Relaxed structures from a DFT study of interstitial P in GaP (F-43m)

They can include metastable forms and reference structures, such as a clean host or a free molecule. Learned potentials proposed many of the starting structures, and made any amorphous part.

A periodic cell (Ga108P109, net moment 1 μB), relaxed in HSE06:
217
Lattice="0 0 16.3558 0 16.3559 0 -16.3559 0 0" pbc="T T T"
Ga -8.181 2.728 0.01
Ga -5.456 5.454 0.007
Ga -8.171 13.624 0
Ga -5.451 16.354 0.001
P -14.98 6.799 1.348
P -1.345 9.49 1.31
P -14.975 12.252 1.34
P -12.24 14.977 1.336
P -14.987 1.36 1.357
P -9.537 1.357 1.366
P -4.083 1.36 1.362
P -12.26 4.078 1.356
P -6.813 4.085 1.368
P -1.361 4.093 1.353
P -9.535 6.808 1.359
P -4.088 6.813 1.358
P -12.256 9.531 1.351
P -6.81 9.535 1.359
P -9.529 12.257 1.356
P -4.084 12.255 1.355
P -6.806 14.986 1.365
P -1.354 14.985 1.356
Ga -2.726 10.819 2.648
Ga -16.351 2.737 2.71
Ga -10.898 2.722 2.725
Ga -5.447 2.72 2.728
Ga -13.619 5.442 2.715
Ga -8.176 5.447 2.726
Ga -2.724 5.453 2.719
Ga -16.344 8.156 2.706
Ga -10.894 8.172 2.719
Ga -5.453 8.168 2.722
Ga -13.616 10.893 2.712
Ga -8.166 10.9 2.722
Ga -16.334 13.616 2.698
Ga -10.886 13.622 2.716
Ga -5.44 13.623 2.729
Ga -13.58 16.35 2.676
Ga -8.168 16.352 2.728
Ga -2.712 16.351 2.716
P -1.326 12.137 3.963
P -14.921 14.989 4.016
P -12.261 1.359 4.083
P -6.798 1.35 4.095
P -1.371 1.389 4.074
P -14.987 4.089 4.082
P -9.533 4.079 4.085
P -4.089 4.094 4.085
P -12.252 6.799 4.076
P -6.814 6.81 4.085
P -1.358 6.812 4.08
P -14.969 9.508 4.065
P -9.528 9.534 4.079
P -4.09 9.526 4.076
P -12.245 12.252 4.071
P -6.805 12.259 4.09
P -9.532 14.987 4.087
P -4.062 14.991 4.093
Ga -16.23 0.098 5.328
Ga -2.72 13.46 5.276
Ga -13.614 2.737 5.446
Ga -8.172 2.717 5.45
Ga -10.892 5.444 5.447
Ga -16.347 5.456 5.443
Ga -13.61 8.156 5.44
Ga -8.175 8.171 5.449
Ga -2.723 8.174 5.443
Ga -16.332 10.857 5.428
Ga -10.885 10.894 5.444
Ga -13.604 13.616 5.429
Ga -10.897 16.353 5.445
Ga -2.724 2.75 5.459
Ga -5.453 5.455 5.452
Ga -5.452 10.882 5.456
Ga -8.166 13.626 5.451
Ga -5.436 16.345 5.476
P -0.833 14.577 6.28
P -14.978 1.39 6.823
P -9.539 1.361 6.813
P -4.159 1.458 6.818
P -12.257 4.093 6.812
P -6.845 4.117 6.811
P -1.363 4.109 6.814
P -14.984 6.812 6.809
P -9.534 6.806 6.807
P -4.089 6.818 6.812
P -12.216 9.492 6.797
P -6.821 9.53 6.814
P -1.357 9.533 6.807
P -14.871 12.139 6.778
P -9.533 12.264 6.811
P -4.091 12.263 6.796
P -12.26 14.985 6.805
P -6.814 14.996 6.824
P -2.317 14.644 7.767
Ga -8.179 0.006 8.186
Ga -10.901 2.726 8.176
Ga -5.511 2.784 8.198
Ga -0.007 2.753 8.176
Ga -13.623 5.453 8.175
Ga -8.189 5.465 8.184
Ga -2.732 5.462 8.184
Ga -16.348 8.174 8.173
Ga -10.877 8.155 8.18
Ga -5.449 8.181 8.179
Ga -13.554 10.821 8.178
Ga -8.171 10.904 8.179
Ga -2.714 10.912 8.165
Ga -16.184 13.464 8.172
Ga -10.899 13.623 8.174
Ga -5.432 13.667 8.197
Ga -13.619 16.351 8.164
Ga -2.988 0.304 8.451
P -12.266 1.36 9.535
P -14.988 4.096 9.541
P -9.554 4.099 9.542
P -12.263 6.814 9.539
P -6.817 6.822 9.542
P -1.361 6.818 9.54
P -14.982 9.527 9.54
P -9.536 9.539 9.539
P -4.082 9.549 9.533
P -12.259 12.255 9.535
P -6.807 12.272 9.535
P -1.346 12.263 9.543
P -14.998 14.992 9.514
P -9.542 14.991 9.54
P -6.849 1.388 9.562
P -1.361 1.464 9.617
P -4.102 4.108 9.553
P -4.269 15.073 9.72
Ga -13.631 2.721 10.899
Ga -8.205 2.745 10.917
Ga -10.911 5.454 10.907
Ga -5.463 5.465 10.915
Ga -0.001 5.456 10.905
Ga -13.627 8.169 10.904
Ga -8.177 8.182 10.906
Ga -2.728 8.181 10.901
Ga -10.899 10.899 10.904
Ga -5.448 10.908 10.9
Ga -0.004 10.885 10.904
Ga -13.633 13.623 10.891
Ga -8.181 13.626 10.904
Ga -2.747 13.667 10.885
Ga -0.023 16.346 10.89
Ga -10.905 16.354 10.903
Ga -5.594 0.049 11.046
Ga -2.747 2.787 10.965
P -14.998 1.351 12.251
P -9.555 1.365 12.276
P -4.111 1.389 12.301
P -12.272 4.086 12.264
P -6.823 4.095 12.275
P -1.359 4.119 12.298
P -14.989 6.811 12.266
P -9.542 6.815 12.265
P -4.091 6.822 12.269
P -12.264 9.535 12.261
P -6.812 9.544 12.263
P -1.363 9.531 12.272
P -14.994 12.26 12.257
P -9.54 12.26 12.264
P -4.085 12.272 12.26
P -12.27 14.986 12.257
P -6.895 14.983 12.346
P -1.372 14.997 12.265
Ga -2.735 0.006 13.631
Ga -16.354 2.718 13.624
Ga -10.913 2.728 13.633
Ga -13.63 5.448 13.627
Ga -8.183 5.456 13.634
Ga -2.732 5.465 13.642
Ga -16.353 8.172 13.626
Ga -10.902 8.176 13.627
Ga -5.455 8.182 13.629
Ga -13.626 10.9 13.618
Ga -8.175 10.902 13.627
Ga -2.728 10.904 13.623
Ga -10.904 13.625 13.622
Ga -5.453 13.627 13.633
Ga 0 13.627 13.618
Ga -13.631 16.352 13.621
Ga -8.225 0.008 13.677
Ga -5.465 2.745 13.657
P -12.269 1.357 14.989
P -6.824 1.365 15.007
P -1.362 1.361 14.991
P -14.989 4.08 14.985
P -9.542 4.086 14.994
P -4.091 4.099 15.005
P -12.263 6.809 14.987
P -6.814 6.815 14.993
P -1.356 6.807 14.985
P -14.983 9.534 14.979
P -9.536 9.536 14.987
P -4.088 9.539 14.988
P -12.26 12.257 14.98
P -6.813 12.26 14.992
P -1.36 12.264 14.984
P -14.991 14.988 14.984
P -9.56 14.981 15.011
P -4.089 14.991 14.993
Ga -13.628 2.722 16.349
Ga -16.351 5.444 16.344
Ga -13.623 8.172 16.346
Ga -2.728 8.154 16.328
Ga -16.348 10.894 16.336
Ga -10.896 10.899 16.348
Ga -13.619 13.622 16.337
Ga -16.35 16.353 16.349
Ga -10.901 0 16.353
Ga -2.724 2.726 16.353
Ga -10.902 5.449 16.353
Ga -8.176 8.176 16.354
Ga -5.452 10.899 16.351
Ga -2.723 13.623 16.35
